{"formula": "VWCr2", "sg": "P4/mmm", "case": "Ta_W defect, site fraction 1/8", "xc": "optB86b-vdW", "remark": "doubtful: it includes the strain energy of another functional's geometry", "substitution energy [eV]": 0.10}